Simulation summary

According to RPBE-D3//r²SCAN+rVV10, Cl2/a-SiO2 (dried surface, strained exposed Si, 1.4 free OH nm⁻²) (coverage 0.69 per nm², intact) (remark: the same calculation in r2SCAN+rVV10 missed its lab check; one small patch, and a learned potential made the glass; the surface is metastable, as it has a lower form) has an adsorption energy (negative if bound) of -0.31 eV.
According to r²SCAN+rVV10, monoclinic HfO2, space group P21/c, with Lu on 3.12% and Nb on 3.12% of cation sites (stress-free, one quasi-random Hf30LuNbO64 cell) has a mean static permittivity (at fixed strain) of 17.7, a lowest principal static permittivity (at fixed strain) of 14.4, a middle principal static permittivity (at fixed strain) of 18.5 and a highest principal static permittivity (at fixed strain) of 20.2.
At the a mean-field microkinetic model on r²SCAN+rVV10//rev-vdW-DF2 (worse than guessing on published processes) level, thermal ALD of Ir on Ir(111) using Ir(acac)(CO)2 and B2H6 (doses: 10 Pa for 2 s then 100 Pa for 10 s, with 5 s purges, acac: acetylacetonate) (remark: this model missed its lab check; the model has no sink for the precursor's carbon, so any that stays limits growth; saturation is unsure, as dense layers rebuild the surface; unlimited, CVD-like growth from an endless supply of gas, with solid B favoured) shows a net Ir growth per cycle (400 °C) of 7.4 atoms/nm².
At the r²SCAN+rVV10 level, pentanenitrile adsorbed on clean W(110) surface (1.13 nm² cell) shows a molecular adsorption energy (negative if bound) of -4.14 eV.
At the r²SCAN+rVV10//rev-vdW-DF2 level, CNCO adsorbed on Co(0001) (remark: the same calculation in rev-vdW-DF2 missed its lab check) shows a formation energy (against CH4(g), NH3(g), H2O(g) and H2(g)) of 4.87 eV.
At the rev-vdW-DF2 with spin-orbit coupling level, an antiparallel bilayer of PtSe2 midway between AbC AcB and AbC BaC stacking (sites lettered from the bottom, anions in capitals, doped by two symmetric gates, carriers at 300 K, atoms held fixed) (remark: not checked against measurements) shows an electronic free energy relative to AbC AcB stacking with 3×10¹³ electrons per cm² of 28.52 meV per unit cell.
According to PBE0-D3(BJ)//ωB97X-D3(BJ), the gas-phase dissociative electron attachment e⁻ + Ti(OEt)4 → Ti(OEt)3 + OEt⁻ (remark: not checked against measurements) has a thermochemical threshold energy at 0 K of 2.37 eV.
According to HSE06, a vacant silicon site paired with a vacant silicon site in 4H-silicon carbide (space group P6_3mc) (on the hexagonal site of Si and the quasi-cubic site of Si, net spin 6 μB at charge -2 and 5 μB at charge -3, in a metastable form at charge -2 and -3) (remark: the same atoms are lower as another defect; the pair isn't bound at some charges; such values missed their lab check) has a relaxation energy (charge -2, from the geometry of charge -3) of 0.32 eV, a Huang Rhys factor (charge -2, from the geometry of charge -3) of 4.6, an effective phonon energy (charge -2, along the -2/-3 configuration coordinate) of 60 meV, a relaxation energy (charge -3, from the geometry of charge -2) of 0.32 eV, a Huang Rhys factor (charge -3, from the geometry of charge -2) of 4.3 and an effective phonon energy (charge -3, along the -2/-3 configuration coordinate) of 64 meV.
At the HSE06 (partly with r²SCAN force constants) + T-matrix and Boltzmann transport level, aluminum-site germanium in wurtzite aluminum nitride (space group P6_3mc) (charge -1, no free-carrier scattering, averaged over directions) (remark: the same calculation in r2SCAN missed its lab check on dopants that give free carriers; the defect's scattering is probably a little low) shows a threshold defect concentration (lowering the lattice thermal conductivity at 300 K by 10%) of 2e+18 cm⁻³ and a threshold defect concentration (lowering the lattice thermal conductivity at 300 K by 50%) of 3.4e+19 cm⁻³.
At the scalar-relativistic r²SCAN level, the Ca–Sc pair (neutral atoms, isolated) (lowest electronic state found, spin-unrestricted) shows an expectation value of S² (1.8 Å apart) of 3.78, an expectation value of S² (2 Å apart) of 3.78, an expectation value of S² (2.2 Å apart) of 3.84, an expectation value of S² (2.4 Å apart) of 3.87, an expectation value of S² (2.6 Å apart) of 1.92 and an expectation value of S² (2.8 Å apart) of 1.94.
At the HSE06 ΔSCF on r²SCAN geometries level, an In atom (with a share of the trapped electrons; neighbours O at 2.12, 2.12, 2.32 and 2.50 Å; nearest metal Ga at 2.71 Å; 1.69 Å from the defect) at an O vacancy (charge 0; the missing O was bonded to 3 In and 1 Ga; nearest metals In at 1.7 Å, Ga at 1.7 Å, In at 2.6 Å, In at 2.8 Å and In at 3.5 Å) in In-Ga-Zn oxide (amorphous, 3:1:1 metal atomic ratio) (remark: not checked against measurements; a learned potential made the glass) shows a core-level In 3d binding-energy shift (relative to its element's mean in the defect-free film) of -0.31 eV.
According to r²SCAN-D4//PBE0-D3(BJ), the gas-phase reaction SeH(NEtMe) → SeH2 + MeN=CHMe (remark: not checked against measurements) has a reaction enthalpy at 298 K of 0.0 kJ/mol.
According to r²SCAN+rVV10, the reaction GeH4(g) + H* → GeH3* + H2(g) (exchange with a surface group; the molecule's Ge atom gives one of its own H atoms to the leaving group, and takes the surface's) at a surface Si atom on hydrogen-terminated Si(001)-2×1 surface, in-plane strain −1.5% (positive = tensile) (2.29 nm² cell) (remark: not checked against measurements; a lower path may exist) has an activation barrier (from the adsorbed state) of 2.09 eV, a transition-state energy (relative to the separated reactants) of 1.92 eV, a reverse barrier (from the adsorbed products) of 2.23 eV and an overall barrier (largest rise from any state to a later one, desorption included) of 2.09 eV.
At the RPBE level, titanium mononitride (space group Fm-3m) (in compression along [110], other stresses relaxed) shows a true compressive stress (at 0.8% compressive strain) of 3.48 GPa, a true compressive stress (at 2% compressive strain) of 8.95 GPa, a true compressive stress (at 4% compressive strain) of 18.5 GPa, a true compressive stress (at 6% compressive strain) of 28.6 GPa, a true compressive stress (at 8% compressive strain) of 40.0 GPa and a true compressive stress (at 10% compressive strain) of 53.1 GPa.
According to r²SCAN+rVV10, the antipolar Pbca phase of HfO2 with Dy substituted on 6.25% of the cation sites and 1.56% of the O sites vacant for charge compensation (stress-free, one quasi-random Hf30Dy2O63 cell) (remark: not checked against measurements) has an energy relative to the polar Pca21 phase of -15.4 meV per formula unit.
According to HSE06, substitutional rhodium in diamond-cubic germanium (net spin 0 μB at charge +1 and 1 μB at charge 0) (remark: the carrier changes its orbital on the way; such barriers missed their lab check, and real ones can be far lower) has a Marcus capture barrier (electron capture at charge +1) of 0.41 eV and a Marcus capture barrier (hole capture at charge 0) of 0.07 eV.